DFT results

Au migration by the vacancy mechanism in IrSi (Pnma) (on Ir's site, paired with a vacancy of Ir, axes b < a < c) was studied in PBEsol on r2SCAN geometries (remark: not checked against measurements), where its binding energy of the solute–vacancy pair (positive values mean binding) equals 0.05 eV.
Within TASK on r2SCAN geometries, InGaZnO4 (R3m) with La on 11.1% of the Ga sites (1.4×10²¹ cm⁻³) (crystal with Ga and Zn in separate layers, periodic array of neutral dopants, at the undoped r2SCAN lattice, no spin-orbit coupling) (remark: not checked against measurements) is found to have a dopant-induced VB edge shift (host-core reference) of 0.026 eV, an unfolded spectral weight of the valence band maximum of 93 %, a La character of the VBM of 0.1 %, a doping-induced conduction band edge shift (aligned at the host cores) of 0.152 eV, an unfolded spectral weight of the conduction band minimum of 90 % and a La character of the CBM of 1.1 %.